DFT results

When Co2Cs3F8Tl [P-3m1] is calculated with HSE06, the calculated band gap E_g is 5.09 eV.
When Sc3Te [Cmcm] is calculated with r2SCAN, the principal component of the electric field gradient at the tellurium site is -9.51 ×10²¹ V/m² and the electric field gradient asymmetry η at the tellurium nucleus is 0.54.